| compound | symmetry | system | functional | remark | result |
|---|---|---|---|---|---|
| 4H-carborundum | #186 | F–vacancy defect pair (F_C–Vac_Si), hk pair with h on the Si sublattice and k on the C sublattice, net magnetic moment 1 μB when the charge is +2 and 2 μB when it is +1 | HISS | may be a broken-symmetry spin state | mass-weighted displacement ΔQ between charge states +2 and +1 0.76 amu^½ Å; maximum displacement of any atom between the q = +2 and q = +1 geometries 0.07 Å |
| interstitial F in a-InGaZnO4 cooled at a rate of 270 K ps⁻¹ | - | EF at the CBM, referenced to ½F2 | DD-PBE0 | a learned potential made the glass; not checked against measurements | site-to-site variation (standard deviation) of ΔHf for the defect with charge -1 0.27 eV |
| molybdenite (moly disulfide) | #194 | P interstitial defect | DFT-HSE06 | a lower state may be missing; this method missed its lab check on levels | no-phonon line energy for electron trapping by the defect in charge state 0 1.28 eV; relaxation energy E_rel (electron capture, initial charge 0) 0.09 eV; mean energy of the phonons coupled to electron capture by a center of charge 0 47 meV; Huang–Rhys factor (lower bound) for electron capture in the 0 charge state 1.9; classical NMP barrier (e⁻ capture, initial charge state 0) 3.91 eV; emission peak energy for radiative electron capture in charge state 0 1.19 eV |
| the reaction Ru(EtCp)* → Ru(cyclo[C(CHCH3)CHCHCHCH])* + H* on Ru(10-11) | - | - | rev-vdW-DF2 | - | C-H bond length in the transition state (breaking bond) 1.57 Å; magnitude of the imaginary frequency at the transition state in the rigid-slab approximation 893 cm^-1; net Bader charge of the adsorbate at the transition state -0.08 e; ΔZPE‡ (forward) -0.17 eV |
| interstitial H near the interface of Al2O3 on As-terminated In0.5Ga0.5As(001) | - | 0.3 Å into the amorphous Al2O3 from interface 2, the lower As-terminated (001) face of In0.5Ga0.5As against Al2O3, bonded to 1 O at charge +1, bonded to 2 Al at charge -1 | DFT-r2SCAN | one site in one model; shallow levels aren't counted; includes a wider rearrangement of the stack | q (E_VBM ≤ EF ≤ E_CBM, In0.5Ga0.5As) 1 e |
| polar orthorhombic ZrO2 with both Ge substitution (6.25% of cation sites) and uncompensated O-site vacancies (1.56% of O sites) | - | stress-free, single Zr30Ge2O63 special quasirandom structure, collective polarization reversal through the Pbcm intermediate with oxygen crossing the cation planes | r2SCAN+rVV10 | this method missed its lab check; real films switch at far lower fields | forward intrinsic coercive field (maximum-slope estimate from the switching path) 14.2 MV/cm; homogeneous-switching coercive field from the path's steepest slope, backward 14.4 MV/cm |
| La7Ir3 | #186 | relaxed using the r2SCAN functional | LAK | - | ballistic conductance per unit area across the (0001) plane 0.309 ×10¹⁵ S/m²; ballistic conductance per unit area across the (10-10) plane 0.232 ×10¹⁵ S/m²; ballistic conductance per unit area across the (11-20) plane 0.232 ×10¹⁵ S/m²; ballistic conductance per unit area across the (10-11) plane 0.292 ×10¹⁵ S/m² |
| NiAl (CsCl structure) Σ3 (112)[1-10] STGB containing interstitial F | - | GB solute coverage = 1.24 atoms nm⁻² | r2SCAN + Landauer transport | this method missed its lab check on pure metals' clean boundaries; may not be converged | ΔγGB (specific resistance change from the clean GB) 0.136 fΩ m²; areal resistance 0.427 fΩ m²; average probability of electron reflection 30.9 %; G/A (Landauer) 0.7237 ×10¹⁵ S/m² |
| C2H2 adsorbed on bare Mo(110) | - | coverage 0.89 per nm², intact | rev-vdW-DF2 | - | shortest adsorbate–surface C–Mo distance 2.16 Å |
| oxygen vacancy near the a-HfO2/a-InGaZn4O7 interface | - | 1.8 Å into the amorphous InGaZn4O7 from interface 1, total charge +2, reaction: H in the O vacancy + H on a nearby anion → the vacancy + H2 | DFT-r2SCAN | one path at one site in one model; not checked against measurements | barrier height for the reverse reaction 0.13 eV |
| hydrolytic Si–N scission by the acid H3O⁺(aq) in a Si(NH2)2(OH)-N(SiH3)2 cluster representing silicon nitride | - | 3 added explicit waters, c(etchant) = 1 mol/L, along the associative path | DLPNO-CCSD(T)/CBS//B3LYP-D4 plus ωB97M-V/SMD solvation | this method missed its lab check; probably overstates the barrier, as another protonated group would leave first; ωB97M-V's Si-N barriers are far below those from measured etch rates | Gibbs free energy barrier at 25 °C (largest rise from the reactants or any preceding minimum) 86.4 kJ mol⁻¹; per-bond log10 TST rate (rate in s⁻¹) for 1 M etchant at T = 25 °C -2.3 |
| a free-standing (111) film of 3 cation layers cut from polar orthorhombic (Pca21) ZrO2 | - | polar axis c, with 4 H2O taken up on each face per 46 Å² cell | PBEsol on r2SCAN+rVV10 geometries | not checked against measurements; includes the effect of the field from its faces' net charge | surface excess energy per unit area relative to the parent crystal and gaseous H2O at 0 K, averaged over both sides -0.347 J m-2; energy above the monoclinic bulk (space group P21/c), with H2O referenced to the free molecule at 0 K -112.8 meV per cation |
| gas-phase unimolecular decomposition of the SnFI3 cation to SnI3 + F⁺ | - | - | ωB97M-V//ωB97X-D3(BJ) | not checked against measurements | dissociation energy at 0 K 12.32 eV |
| gaseous SnMeBr | - | name: bromo(methyl)tin | ωB97X-D3(BJ) | - | zero point energy (ZPE) 0.977 eV; minimum harmonic frequency ω_min 85 cm^-1; maximum harmonic vibrational wavenumber 3155 cm^-1 |
| model native oxide of Cu: Cu2O(100), bridging OH coverage 5.6 per nm² | - | H2 adsorbed, 1.43 nm² surface unit cell, gas-phase pressure of 10 Pa | transition-state theory on rev-vdW-DF2//r2SCAN+rVV10 | not checked against measurements | log10 of the equilibrium fractional coverage by the intact molecule at 250 °C, ignoring reactions -7.2 |
| diffusion of the N vacancy along the (11-21) twin boundary in WC-type TaN | - | - | DFT-PBEsol | not checked against measurements | migration barrier along [1-100] 3.03 eV; migration barrier along [11-2-6] 3.70 eV; lowest-direction migration energy relative to bulk -0.87 eV; migration barrier in the easiest direction minus the bulk's, plus the segregation energy -2.40 eV |
| bare W(110) | - | MoOF4 adsorbed on a full inhibitor layer of acetylacetone (enol) (bound by Hacac → C5H7O2* + ½ H2; 2.7 per nm²), 1.48 nm² cell | optB88-vdW//r2SCAN+rVV10 | not checked against measurements; the adsorbed precursor is ionized, so this holds only at about one per cell | molecular adsorption energy (negative if bound) -1.14 eV |
| TiSi | Pnma | free-standing 0.18 nm thick (010) film, 1 atomic layer, 300 K, current along [100] | DFT-r2SCAN | not checked against measurements; partly reconstructed from the ideal cut; magnetic here, unlike the bulk, perhaps spuriously; functionals differ widely on its moments; gapped, so only thermal carriers conduct and the value is very unsure | ballistic conductance divided by width (Gb/W) 0.0618 G₀/nm; area-specific ballistic conductance G_bal/A 0.0264 ×10¹⁵ S/m²; ballistic conductance per area normalized to the bulk value 0.110; ratio of electrical conductivity to that of the bulk for a common constant relaxation time 0.0474 |
| amorphous SiO2 with 4.1 OH/nm² | - | RuO4 adsorbed on a full inhibitor layer of butyltrihydroxysilane (bound by Si(nBu)(OH)3 + H* → SiC4H11O2* + H2O; 2.8 per nm²), less one molecule per cell,, supercell area of 1.45 nm² | transition-state theory on r2SCAN+rVV10 | not checked against measurements; one patch of a glass that a learned potential made; the slab has a lower form; with estimated vibrations | Arrhenius activation energy Ea,des for desorption of the intact molecule, T = 250 °C 0.62 eV; log10 of the prefactor of molecular desorption in s⁻¹ at 250 °C 15.4; log10 of the molecular desorption rate constant in s⁻¹ at 150 °C 7.9; log10 of the molecular desorption rate constant in s⁻¹ at 250 °C 9.4; log10 of the molecular desorption rate constant in s⁻¹ at 350 °C 10.3 |
| amorphous In-Ga-Zn-O (In:Ga:Zn = 5:1:3) | - | In atom (bonded to 5 O; 3.22 Å from the defect) at an O vacancy holding two H (charge +2; as one H on metal and a hydroxyl; the missing O was bonded to 3 In and 1 Zn; nearest metals In at 2.1 Å, In at 2.1 Å, In at 2.6 Å, Zn at 2.7 Å and In at 3.6 Å) | HSE06 on r2SCAN geometries | such values missed their lab check, which had only other elements; a learned potential made the glass; includes a lasting rearrangement of the glass | quadrupole coupling constant C_Q of ¹¹⁵In 361 MHz |
| bare Cu(111) slab | - | reaction Ru(tmm)(CO)3 → Ru(CO)3* + tmm* (Ru(tmm)(CO)3 = tricarbonyl(trimethylenemethane)ruthenium) at a full inhibitor layer of 2,2,6,6-tetramethyl-3,5-heptanedione (enol) (bound by Hthd → C11H19O2* + ½ H2; 1.3 per nm²), 1.48 nm² surface unit cell, gas-phase pressure of 10 Pa | transition-state theory on rev-vdW-DF2//r2SCAN+rVV10 | not checked against measurements; from a constrained structure, not a true saddle; the inhibitors move aside, over an unknown barrier; the top may be a constrained point on the way into the layer; with estimated vibrations | activation energy of the reaction from the adsorbed state, from the local Arrhenius slope at 250 °C 0.98 eV; log10 of the forward rate constant from the adsorbed state (s⁻¹) at 250 °C 3.6; log10 of the back-reaction rate constant in s⁻¹ at 250 °C -1.8; log10 of the reactive sticking probability at 250 °C -13.0 |
| gas-phase dissociative electron attachment e⁻ + Zr(OEt) → Zr⁻ + OEt | - | - | ωB97M-V//ωB97X-D3(BJ) | not checked against measurements; an atom's spin-orbit lowering may be too small; a structure keeps a stray imaginary mode | thermodynamic energy threshold E_thr at 0 K 4.42 eV |
| o-Hf0.5Zr0.5O2(100) on a-SiO2 | - | O atom (bonded to 2 Si at 1.60 to 1.61 Å with an angle of 131°; 4.4 Å from the defect's centre; 2.0 Å into the amorphous SiO2 from the interface) at an O vacancy (charge +2; 0.7 Å into the amorphous SiO2 from the interface) in a stack | PBEsol ΔSCF on HSE06 geometries | atoms' shifts narrowly missed their lab check; one small model of the interface; the alloy is an ordered stand-in; atoms move off their sites; includes this model's interface dipole | final-state (screening) component of the O 1s binding-energy shift with respect to the mean peak position inside the orthorhombic Hf0.5Zr0.5O2 without the defect 1.49 eV |
| IrSi | Pnma | Ir-Si divacancy | DFT-r2SCAN | this method missed its lab check on diffusion in compounds; the perfect crystal would probably distort at 0 K; a lower path may exist; the crystal distorts easily, so it may depend on the cell | a-axis diffusion barrier 1.92 eV; activation energy for a-axis migration, measured from the lowest-lying metastable configuration on the path 1.44 eV; migration energy Em (∥ b) 1.47 eV; migration barrier along the b axis relative to the lowest metastable state on the path 1.15 eV; migration barrier along c 1.92 eV; c-direction migration barrier Em (reference: lowest metastable intermediate on the path) 1.44 eV |